First-principles data

Formula & Space group & System & Functional & Remark & Result \\
\hline
InSbSe2 & R-3m & bromine substituting for selenium (Br_Se), substitution level 1/14 & LDA & doubtful: it includes the strain energy of another functional's geometry & substitution energy -0.1 eV \\
eta2-AlCu & C2/m & Hg substituting for Al (next to 3 Al and 8 Cu), 5% Hg & r²SCAN & - & lattice constant a 12.04 Å; lattice constant b 4.092 Å; lattice constant c 6.867 Å; mean distance from the doped site to its 11 nearest neighbours 2.747 Å; change in volume per atom 1.274 % \\